Simulation summary

LiHfIrGe in F-43m, No. 216 was studied in r²SCAN, where its density ρ equals 12.49 g/cc, its average nearest-neighbour interatomic distance equals 2.689 Å, its a-axis length equals 6.210 Å and its average nearest-neighbor distance at the 8-coordinate Ge site equals 2.689 Å.
Zn3SSeTe in Cm, No. 8 was studied in GGA-PBEsol, where its calculated lowest direct bandgap equals 1.062 eV.